First-principles data

C3 Hf2 Ta2 (C2/m, #12)
functional: r²SCAN
Re ε_r at 633 nm wavelength: 3.1
ε″(633 nm): 16

CaGaAl2 (Pnma)
functional: r²SCAN
Re ε_r at 633 nm wavelength: 8.7
ε″(633 nm): 24

Cd1 Cu1 Pr1 (P-62m, #189)
functional: r²SCAN
Re ε_r at 633 nm wavelength: -1.6
ε″(633 nm): 20

Ni5 Y2 Zn5 (Pmmm, #47)
functional: r²SCAN
Re ε_r at 633 nm wavelength: -6.6
ε″(633 nm): 12

SrPdIn2 (Cmcm)
functional: r²SCAN
Re ε_r at 633 nm wavelength: -1.7
ε″(633 nm): 14

Cu1 Mg2 Y2 (Ibam, #72)
functional: r²SCAN
Re ε_r at 633 nm wavelength: -10
ε″(633 nm): 19

Ca1 In1 La1 (P3m1, #156)
functional: r²SCAN
Re ε_r at 633 nm wavelength: -3.5
ε″(633 nm): 18

W3Te4 (R-3)
functional: r²SCAN+rVV10
Re ε_r at 633 nm wavelength: 13
ε″(633 nm): 10

B4 Mo1 V3 (Pmm2, #25)
functional: r²SCAN
Re ε_r at 633 nm wavelength: -1.4
ε″(633 nm): 23

Mg2Pt2Zn3 (C2/m)
functional: r²SCAN
Re ε_r at 633 nm wavelength: -1.9
ε″(633 nm): 15

Bi1 Hg2 K2 (Immm, #71)
functional: r²SCAN+rVV10
Re ε_r at 633 nm wavelength: 9.3
ε″(633 nm): 23

V2CoIr2CuAl2 (P-4m2)
functional: r²SCAN
Re ε_r at 633 nm wavelength: 11
ε″(633 nm): 15